Simulation summary

Calculations on the reaction B-N + H2S → B-SH + H-N of one molecule with one B-N bond in threefold-coordinated (sp²) amorphous BN (transition-state structure, one representative bond of initial length 1.51 Å between the attacked B (bound to 3 N) and the departing N (bound to 3 B, at 102° and 125° to the bond)) with r²SCAN+rVV10 (remark: the glass is a bond-switching model; the highest of 3 saddles; a higher saddle may lie on the way) yield a leaving-group distance d(B–N_lg) at the attacked B of 2.03 Å, a B(attacked)–S(molecule) distance of 1.99 Å, a separation between the incoming molecule's S and the transferred H of 2.90 Å and a separation between the departing nitrogen and the hydrogen being transferred of 1.04 Å.

Calculations on the reaction B-N + CH3OH → B-OCH3 + H-N of one molecule with one B-N bond in amorphous SiBCN with 8 at.% H (Si<sub>28</sub>B<sub>24</sub>N<sub>54</sub>C<sub>8</sub>H<sub>10</sub> model) (at one 1.46 Å bond picked for a low transition state, with the attacked B bonded to 2 N and 1 C, and the leaving N to 1 B and 2 Si at angles of 109° and 114° to the bond, with the molecule beside it, before it reacts) with r²SCAN+rVV10 (remark: the glass is a bond-switching model) yield a leaving-group distance d(B–N_lg) at the attacked B of 1.51 Å, a B(attacked)–O(molecule) distance of 1.73 Å, a separation between the incoming molecule's O and the transferred H of 0.99 Å and a separation between the departing nitrogen and the hydrogen being transferred of 3.31 Å.